First-principles data

Formula  Space group  Case  Method  Remark  Result  lab value
Rh2Cu3  R-3m  +1% biaxial strain in the (0001) plane  PET-MAD-S 1.6 (machine-learned potential)  -  lowest zone-center optical phonon frequency (negative if imaginary) 74.27 cm⁻¹  -
B2Ga2Al3P7  R3m  on the lattice of B2Ga2Al3As7  r2SCAN  -  calculated smallest direct gap 0.948 eV  -
tetragonal Ti-Mo-Ru compound Ti$_2$MoRu  P4/mmm  -  SevenNet-0 (machine-learned potential)  -  G$_{Hill}$ 38.52 GPa; VRH Young's modulus 108.9 GPa; elastic stiffness c11 284.1 GPa; elastic stiffness c12 183.7 GPa; elastic stiffness c13 176.2 GPa; elastic stiffness c33 262.5 GPa  -
trigonal Ga$_3$AsBi$_2$  P3m1  -  HSE06  -  cell volume per atom 28.9 A^3/atom  -
orthorhombic Cu-Co compound Cu$_3$Co  Pmmm  -  PBEsol  without LO-TO splitting  maximum zone-center phonon frequency (no LO-TO splitting) 274 cm⁻¹  -
tetragonal ordered SrSe$_{0.5}$Te$_{0.5}$  P4/mmm  -  r2SCAN  -  density ρ 4.603 g/cm^3; mean nearest-neighbour distance 3.253 angstrom; lattice constant a 4.601 angstrom; lattice constant c 6.507 angstrom; ⟨d⟩ from the Sr site to its 6 NNs 3.253 angstrom  -
kesterite Cu$_2$CdGeSe$_4$  -  -  B1WC  -  calculated smallest direct gap 0.906 eV  Cu2CdGeSe4 (α, stannite type, I-42m): band gap = 1.2 eV
tetragonal strontium titanium niobium oxide (Sr$_2$TiNbO$_6$)  I4/m  -  PBEsol  -  heat of formation -3.15 eV/atom  -
tetragonal lithium silver bromide (Li$_3$AgBr$_4$)  I$\bar{4}$2m  -  SevenNet-0 (machine-learned potential)  -  G$_{Hill}$ 6.04 GPa; VRH Young's modulus 16.58 GPa; elastic stiffness c11 28.00 GPa; elastic stiffness c12 19.41 GPa; elastic stiffness c13 19.25 GPa; elastic stiffness c33 23.41 GPa  -
In2WO6  P-31m  -  PBEsol  -  mean electronic dielectric constant ε$_∞$ 6.131; mean long-wavelength refractive index 2.476; birefringence (n$_e$ − n$_o$) 0.081  -
monoclinic Y$_{10}$PN  P2/m  +1% (001) biaxial strain  HSE06  -  density of states within about 0.4 eV of the Fermi energy 0.995 states/eV per atom; strain energy per atom 2.317 meV/atom; average in-plane normal stress (+ tensile, − compressive) 1.166 GPa  -
IrPdCuGa  F-43m  at 10 GPa  HSE12s  -  calculated VBM–CBM gap 0.00 eV  -
trigonal Cd$_2$Hg$_2$STe$_3$  P3m1  -  r2SCAN  -  lowest zone-center optical phonon frequency (negative if imaginary) 14.73 cm⁻¹  -
zircon LuVO$_4$  -  +1.6% (001) biaxial strain  PBEsol  -  strain energy per atom 5.126 meV/atom; average in-plane normal stress (+ tensile, − compressive) 3.923 GPa  -
orthorhombic lithium zirconium oxide (Li$_2$ZrO$_3$)  Cmmm  -  TPSS  -  cell volume per atom 10.8 A^3/atom  -
orthorhombic Ru-Al compound RuAl$_2$  Fddd  under an applied pressure of 3 GPa  PBEsol  -  cell volume per atom 13.5 A^3/atom  -